At the DFT (PBE) level, MnRh2Lu (Fm-3m) shows an electronic DOS in a window of about ±0.2 eV centered on the Fermi energy of 0.453 states/eV per atom, an average electron speed at the Fermi level of 3.103 10⁵ m/s, a spin polarization around the Fermi energy of 45.25 % and a largest atomic spin magnetic moment of 3.717 Bohr magnetons. According to WC, Pd5RuGe3 (Amm2) has a formation enthalpy of -0.4 eV per atom. According to MEAM (force field), Fe4Co3Ni (Cmmm) has a lowest zone-center optical phonon frequency (negative if imaginary) of 70.08 1/cm. According to DFT (r2SCAN), hcp tantalum (P63/mmc) has an electronic DOS in a window of about ±0.2 eV centered on the Fermi energy of 1.232 states/eV per atom and an average electron speed at the Fermi level of 5.007 10⁵ m/s. According to SevenNet-0 (machine-learned potential), HfTiSO (P3m1) has a V/N of 14 Å^3/atom. At the DFT (PBE) level, AlLuO3 (P3m1) (remark: without LO-TO splitting) shows a highest Γ-point phonon frequency of 767 1/cm. According to MS2, tungsten monosulfide (WS) (P-6m2) has an electronic DOS in a window of about ±0.2 eV centered on the Fermi energy of 0.856 states/eV per atom and an average electron speed at the Fermi level of 5.973 10⁵ m/s. According to DFT (PBE), MgCu2O4 (Fd-3m) has a crystal density of 4.790 g/cm^3, an average distance from each atom to its closest neighbor of 1.993 Å, a unit-cell parameter a of 8.422 Å and a shortest Cu nearest-neighbor distance of 2.017 Å.